Simulation summary

[GGA-PBEsol] α-cristobalite SiO2(101) surface with 4.9 single silanol groups per nm², band of the Si-O stretch of OH bonded to Si (mixed with the bend of OH bonded to Si; motion of the slab's own bonds; 6 modes per cell) at the reacting site before the step O-H* + HfCp(NMe2)3 → O-Hf(C5H5)(NMe2)2* + HNMe2, cell area 1.6 nm² (remark: not checked against measurements): IR intensity per cell with the field normal to the surface = 400 km/mol